Simulation summary

Task: estimate the PBEsol on r2SCAN+rVV10 geometries result for a free-standing (110) slab of polar orthorhombic (Pca21) ZrO$_{2}$ with 8 cation layers (substitutions of 2 N for 3 O on both sides, 1 per 37 Å² cell on each, polar c-axis) (remark: not checked against measurements).
Answer: surface energy per unit area (mean of both faces, relative to the crystal and free NH3 and H2O at 0 K) 3.31 J/m^2, ΔE vs. bulk m-phase (P21/c) and free NH$_{3}$ and H$_{2}$O at 0 K 1011.4 meV per cation, parent bulk phase energy with the monoclinic (P21/c) bulk set to zero 52.3 meV per cation, energy to replace 3 O of the bare film with 2 N, using NH$_{3}$ and producing H$_{2}$O (negative if favored) 4.131 eV and magnitude of the vacuum-level step across the film 0.01 eV

Task: estimate the one-shot HSE06 on r2SCAN+rVV10 orbitals and geometries result for a free-standing (11-20) film of 3 cation layers cut from wurtzite (P63mc) ZnO (bare) (remark: not checked against measurements).
Answer: surface energy per unit area (mean of both faces) 1.08 J/m^2 and formation energy E$_{f}$ with respect to bulk wurtzite (P63mc) 654.6 meV per cation

Q: What does LDA on r2SCAN+rVV10 geometries give for a substrate-free film of 9 cation planes cut parallel to (110) from a halite-type AlN crystal (Fm-3m) (no adsorbates) (remark: not checked against measurements)?
A: The surface energy per unit area (mean of both faces) is 3.60 J/m^2, the formation energy E$_{f}$ with respect to bulk wurtzite (P63mc) is 760.7 meV per cation, the energy of the crystal that it was cut from relative to the bulk wurtzite (P63mc) phase is 188.1 meV per cation and the magnitude of the vacuum-level step across the film is 0.01 eV.

Task: estimate the LDA on r2SCAN+rVV10 geometries result for a free-standing (100) film of 6 cation layers cut from polar orthorhombic (Pca21) HfO2 (polar axis c, with 2 NH3 taken up on each face per 25 Å² cell) (remark: not checked against measurements; it may have no barrier to the lower form; only metastable).
Answer: surface energy per unit area (mean of both faces, relative to the crystal and free NH3 at 0 K) 0.17 J/m^2, formation energy relative to monoclinic P21/c bulk and gas-phase NH$_{3}$ at 0 K 94.6 meV per cation and integral adsorption energy per NH$_{3}$, starting from the uncovered film (negative for exothermic uptake) -1.369 eV

Q: What does one-shot HSE06 on r2SCAN+rVV10 orbitals and geometries give for a free-standing rutile (P42/mnm) TiO$_{2}$(110) slab with 4 cation layers (2×1 slab, coverage of 5 H$_{2}$O per 38 Å² on each face) (remark: the same calculation in r2SCAN+rVV10 missed its lab check)?
A: The surface energy per unit area (mean of both faces, relative to the crystal and free H2O at 0 K) is -0.72 J/m^2 and the integral adsorption energy per H$_{2}$O, starting from the uncovered film (negative for exothermic uptake) is -0.565 eV.

Task: estimate the rev-vdW-DF2 result for the (0 1 1) face of NiSi in Pnma, orthorhombic (outer planes as cut: Si2/Ni2/Ni2/Si2 at depths of 0.0/0.8/1.1/1.9 Å, axes: 5.2 × 3.4 × 5.6 Å) (remark: not checked against measurements).
Answer: surface energy per unit area 1.80 J/m^2

Task: estimate the PBEsol on r2SCAN+rVV10 geometries result for a slab model of the tetragonal Hf$_{0.5}$Zr$_{0.5}$O$_{2}$ (110) surface (P42/nmc, free-standing, 6 cation layers) (hkl relative to a 3.6 Å × 3.6 Å × 5.2 Å cell, alternating Hf and Zr cation planes, each surface covered with 2 NH$_{3}$ per 26 Å² cell) (remark: not checked against measurements; it may have no barrier to the lower form; only metastable).
Answer: surface energy per unit area (mean of both faces, relative to the crystal and free NH3 at 0 K) 0.79 J/m^2, formation energy relative to monoclinic P21/c bulk and gas-phase NH$_{3}$ at 0 K 323.2 meV per cation and integral adsorption energy per NH$_{3}$, starting from the uncovered film (negative for exothermic uptake) -0.875 eV

Task: estimate the rev-vdW-DF2 result for the (111) surface of HfSi in Pnma (outer planes as cut: Hf/Hf/Si/Hf at depths of 0.0/0.3/0.6/0.7 Å, axes: 6.9 × 3.8 × 5.2 Å) (remark: not checked against measurements).
Answer: surface energy per unit area (at mid-range chemical potentials) 2.74 J/m^2, surface energy per unit area (Si-poor limit) 2.61 J/m^2 and surface energy per unit area (Si-rich limit) 2.87 J/m^2

Task: estimate the r2SCAN+rVV10 result for a free-standing (01-12)-cut membrane of corundum-structured Al$_{2}$O$_{3}$ (R-3c) comprising 7 cationic layers (indexed with a = 4.8 Å, b = 4.8 Å, c = 13.0 Å, no adsorbates) (remark: not checked against measurements).
Answer: surface energy per unit area (mean of both faces) 2.60 J/m^2, energy relative to the bulk α (corundum, R-3c) phase 563.4 meV per cation and magnitude of the vacuum-level step across the film 1.88 eV

Q: What does rev-vdW-DF2 give for the (11-20) face of Ni$_{2}$Al$_{3}$ in P-3m1, trigonal (axes: 4.0 × 4.0 × 4.9 Å) (remark: not checked against measurements)?
A: The surface energy per unit area is 1.83 J/m^2.

Task: estimate the r2SCAN+rVV10 result for a free-standing (010) film of 10 cation layers cut from β (C2/m) Ga2O3 (indexed on a 12.2 × 3.0 × 5.8 Å cell, with 3 × (O replaced by 2 F) on each face per 69 Å² cell) (remark: not checked against measurements).
Answer: surface energy per unit area (mean of both faces, relative to the crystal and free HF and H2O at 0 K) 0.35 J/m^2, energy relative to the bulk β (C2/m) phase and free HF and H2O at 0 K 75.2 meV per cation, E$_{sub}$ per substitution of 2 F for one O on the pristine slab, using HF and producing H$_{2}$O (negative when energetically favoured) -2.061 eV and magnitude of the vacuum-level step across the film 0.00 eV

Q: What does LDA on r2SCAN+rVV10 geometries give for a free-standing (01-11) film of 3 cation layers cut from hexagonal (P-3m1) La2O3 (indexed with a = 3.9 Å, b = 3.9 Å, c = 6.1 Å, no adsorbates) (remark: not checked against measurements)?
A: The surface energy per unit area (mean of both faces) is 0.88 J/m^2, the energy relative to the bulk hexagonal (P-3m1) phase is 499.2 meV per cation and the magnitude of the vacuum-level step across the film is 0.00 eV.

Task: estimate the r2SCAN+rVV10 result for a free-standing rutile (P42/mnm) SnO$_{2}$(101) slab with 6 cation layers (27 Å² surface cell, 1 × (one O swapped for 2 Cl) on each of the top and bottom faces) (remark: not checked against measurements).
Answer: surface energy per unit area (mean of both faces, relative to the crystal and free HCl and H2O at 0 K) 0.94 J/m^2, energy relative to the bulk rutile (P42/mnm) phase and free HCl and H2O at 0 K 266.0 meV per cation, E$_{sub}$ per substitution of 2 Cl for one O on the pristine slab, using HCl and producing H$_{2}$O (negative when energetically favoured) -1.682 eV, magnitude of the vacuum-level step across the film 0.00 eV and change in ionization potential relative to the bare film (from the bulk VBM, averaged over both surfaces) 0.66 eV

Q: What does optB88-vdW//rev-vdW-DF2 give for the (0 1 1) face of TiSi in Pnma, orthorhombic (outer planes as cut: Si2/Si2/Ti2/Ti2 at depths of 0.0/0.6/1.4/2.1 Å, axes: 6.5 × 3.6 × 5.0 Å) (remark: not checked against measurements)?
A: The surface energy per unit area (at mid-range chemical potentials) is 2.07 J/m^2.

Task: estimate the rev-vdW-DF2 result for the (1 0 1) face of CuAl$_{2}$ in I4/mcm, tetragonal (outer planes as cut: Al/Al/Cu/Al at depths of 0.0/1.2/1.5/1.9 Å, axes: 6.0 × 6.0 × 4.9 Å) (remark: not checked against measurements).
Answer: surface energy per unit area (at mid-range chemical potentials) 1.17 J/m^2, surface energy per unit area (Al-poor limit) 1.19 J/m^2 and surface energy per unit area (Al-rich limit) 1.16 J/m^2

Q: What does GGA-PBEsol give for the (4 3 -1) surface of Ta in Im-3m (unreconstructed, vicinal to (110)) (remark: not checked against measurements)?
A: The surface energy per unit area is 2.82 J/m^2.

Q: What does RPBE on rescaled PBEsol geometries give for the (1 5 3) face of TiN in Fm-3m, cubic (unreconstructed, vicinal to N-ended (111), lowest-energy edge termination in PBEsol at midway chemical potentials, whose least coordinated atom is N with 3 neighbours, with 1 fewer N atom per period than the crystal and its terraces would have) (remark: not checked against measurements)?
A: The surface energy per unit area (chemical potentials midway between the pure elements' limits) is 2.00 J/m^2.